crystal; method; remark; result
crystalline Ta3AlN4/a-Al2O3; r2SCAN; a learned potential made the glass; "work function of the metal surface exposed by separating the interface 4.012 eV; work of separation with slabs frozen at the interface geometry 1.892 J/m^2"
crystalline W3ZrN4 on amorphous HfSiO4 with 2 O/nm² between them; r2SCAN; a learned potential made the glass; "work function of the metal surface exposed by separating the interface 5.397 eV; work of separation with slabs frozen at the interface geometry 1.422 J/m^2"
Pt3Cu/a-HfO2; r2SCAN; a learned potential made the glass; "work function of the metal surface exposed by separating the interface 4.978 eV; work of separation with slabs frozen at the interface geometry 1.698 J/m^2"
Ni3Sn/a-Al2O3; r2SCAN; a learned potential made the glass; "work function of the metal surface exposed by separating the interface 4.379 eV; work of separation with slabs frozen at the interface geometry 0.579 J/m^2"
crystalline ZrAlN2/a-HfO2, with 4.5 O/nm² at the interface; r2SCAN; a learned potential made the glass; work function of the metal surface exposed by separating the interface 5.036 eV
crystalline W3NbC4/a-ZrO2, with 4.5 O/nm² at the interface; r2SCAN; a learned potential made the glass; work function of the metal surface exposed by separating the interface 5.379 eV
FeNb/a-ZrO2; r2SCAN; a learned potential made the glass; "work function of the metal surface exposed by separating the interface 3.814 eV; work of separation with slabs frozen at the interface geometry 3.071 J/m^2"
PtSi/a-Al2O3; r2SCAN; a learned potential made the glass; "work function of the metal surface exposed by separating the interface 4.866 eV; work of separation with slabs frozen at the interface geometry 1.491 J/m^2"